DFT results

LAK on r²SCAN geometries run on amorphous 1:1:2 indium-gallium-zinc oxide, Zn atom (bonded to 4 O; 3.07 Å from the defect) at interstitial H (charge +1; as a hydroxyl; nearest metals Zn at 2.3 Å, Zn at 2.4 Å, Ga at 2.8 Å, Zn at 3.1 Å and Ga at 3.2 Å) (remark: such values missed their lab check; a learned potential made the glass) finished: quadrupole coupling C_Q of ⁶⁷Zn = 51.3 MHz
rev-vdW-DF2 run on the reaction HI* → H* + I* on Si-terminated tetragonal WSi2(112) precovered with 14.5 F per nm², 1.24 nm² cell (remark: this method missed its lab check on clean surfaces' barriers; the surface itself rearranges; the layer rearranges into a lower form than its reference; the layer has a lower arrangement that the search missed; counts from the reactant's rearranged layer; the top may be too high, as its layer is in a higher form than the reactant's; may include a further rebuilding of the surface) finished: activation barrier from the adsorbed reactant = 0.60 eV